{"compound": "a-InGaZnO4 (cooling rate 3 K/ps)", "system": "Zn atom (bonded to 5 O at 1.99 to 2.20 Å), quenched structure 1, no defects", "method": "r2SCAN with semicore states", "remark": "such values missed their lab check; a learned potential made the glass", "nuclear quadrupole coupling constant C_Q of ⁶⁷Zn [MHz]": -12.4}